Calculated properties

Within LDA, TaCo$_{2}$Ni (I$\bar{4}$m2) is found to have a near-Fermi-level density of states (DOS, window half-width ≈ 0.2 eV) of 1.013 states/eV per atom, a Fermi velocity averaged over the Fermi surface of 1.930 10⁵ m/s, a spin polarisation in the vicinity of the Fermi level of -44.90 % and a highest spin moment of any atom of 0.734 Bohr magnetons. The (100) facet of Ti$_{2}$Co (I4/mmm) (film thickness 11.8 Å) was studied in PBEsol+SOC, where its magnetization M equals 0.2 μB/atom.